Computed values

1. orthorhombic Na$_{2}$NiRh$_{3}$B$_{4}$ (space group C222): DFT-r2SCAN magnetic moment 0.00 μB per atom
2. rhombohedral MnPtF$_{6}$ (space group R$\bar{3}$): DFT-r2SCAN density 5.70 g/cc, atomisation energy per atom 3.88 eV per atom [observed: density = 5.64 g/cm³ (LiSbF6 type, powder)]
3. orthorhombic PbMoSe$_{3}$ (space group Pma2): r2SCAN+rVV10 magnetic moment 0.00 μB per atom
4. CrTiF6 (space group I4/mmm): derived from the filling of voids (a learned potential's choice of filling) K insertion capacity 106 mAh/g